Within HSE06, aluminium orthoborate (AlBO3) in C2/c is found to have a position of the strongest Raman peak above 50 cm⁻¹ (HSE06) of 615 1/cm, an absolute Raman efficiency of the dominant line above 50 cm⁻¹ at the HSE06 level of 3.8 10⁻⁹ per cm and steradian, a total Raman dS/dΩ (HSE06, non-LO modes with ω > 50 cm⁻¹) of 14.8 10⁻⁹ per cm and steradian, a fraction of the total integrated Raman intensity in the strongest peak (HSE06) of 26 % and a HSE06 maximum zone-center phonon frequency without the non-analytical term correction of 1109 1/cm.